Simulation summary

At the r2SCAN with spin-orbit coupling level, ThAsH [P4/nmm, #129] shows an E_inv (r2SCAN, negative for inverted bands) of -1.30 eV.
At the r2SCAN with spin-orbit coupling level, hexagonal Na3Sb [P63/mmc] shows an E_inv (r2SCAN, negative for inverted bands) of 0.85 eV.
At the r2SCAN with spin-orbit coupling level, CdI2-type zirconium ditelluride shows an E_inv (r2SCAN, negative for inverted bands) of 0.12 eV.
According to r2SCAN with spin-orbit coupling, HgLi₄Sb₂ [R-3m, #166] has an E_inv (r2SCAN, negative for inverted bands) of 0.32 eV.
According to r2SCAN with spin-orbit coupling, SnMgNa₂ [P6₃/mmc, #194] has an E_inv (r2SCAN, negative for inverted bands) of 0.41 eV.
At the r2SCAN with spin-orbit coupling level, In3AsSe3 [P3m1] shows an E_inv (r2SCAN, negative for inverted bands) of -0.26 eV.
According to r2SCAN with spin-orbit coupling, SnTe (tin telluride) [Cmcm, #63] has an E_inv (r2SCAN, negative for inverted bands) of 1.27 eV.
At the r2SCAN with spin-orbit coupling level, PbSe2 [I4/mcm] shows an E_inv (r2SCAN, negative for inverted bands) of 0.94 eV.